Calculated properties

formula & space group & system & functional & largest spin moment on one atom [μB] \\
\hline
InGaCrAlO6 & R3, rhombohedral & parallel (FM) spin order & SOGGA & 2.773 \\